Computed values

K2ThS3 in C2/m
functional: DD-r2SCANH with spin-orbit coupling
Eg^dir − Eg (DD-r2SCANH): 0.02 eV

As2 Cd1 O6 in P3̄1m
functional: DD-r2SCANH with spin-orbit coupling
Eg^dir − Eg (DD-r2SCANH): 0.46 eV

Ge1 In1 Se3 in P3̄1m
functional: DD-r2SCANH with spin-orbit coupling
Eg^dir − Eg (DD-r2SCANH): 0.21 eV

Zn₄Si₂O₇(OH)₂·H₂O in Imm2
functional: DD-r2SCANH with spin-orbit coupling
Eg^dir − Eg (DD-r2SCANH): 0.24 eV

La1 N3 Ta1 in C2/m
functional: DD-r2SCANH with spin-orbit coupling
Eg^dir − Eg (DD-r2SCANH): 0.21 eV

LaBN2 in P-1
functional: DD-r2SCANH with spin-orbit coupling
Eg^dir − Eg (DD-r2SCANH): 0.18 eV

ordered GeSe₀.₂₅S₀.₇₅ in P1̄
functional: DD-r2SCANH with spin-orbit coupling
Eg^dir − Eg (DD-r2SCANH): 0.00 eV

Cd1 Se1 in P6₃mc
functional: DD-r2SCANH with spin-orbit coupling
Eg^dir − Eg (DD-r2SCANH): 0.00 eV

scheelite-type HfGeO₄
functional: DD-r2SCANH with spin-orbit coupling
Eg^dir − Eg (DD-r2SCANH): 0.18 eV

AgZn2GaSe4 in I-42m
functional: DD-r2SCANH with spin-orbit coupling
Eg^dir − Eg (DD-r2SCANH): 0.00 eV

ordered Mg₀.₇₅Cd₀.₂₅S in P4̄3m
functional: DD-r2SCANH with spin-orbit coupling
Eg^dir − Eg (DD-r2SCANH): 0.00 eV

Cd1 Ga1 S1 Sb1 in R3m
functional: DD-r2SCANH with spin-orbit coupling
Eg^dir − Eg (DD-r2SCANH): 0.00 eV

Ca2 O7 Ta2 in C2/m
functional: DD-r2SCANH with spin-orbit coupling
Eg^dir − Eg (DD-r2SCANH): 0.15 eV

ZrS3 in P21/m
functional: DD-r2SCANH with spin-orbit coupling
Eg^dir − Eg (DD-r2SCANH): 0.08 eV

β-InSe in P63/mmc
functional: DD-r2SCANH with spin-orbit coupling
Eg^dir − Eg (DD-r2SCANH): 0.00 eV

Ag3 Cl7 Pb2 in Cm
functional: DD-r2SCANH with spin-orbit coupling
Eg^dir − Eg (DD-r2SCANH): 0.00 eV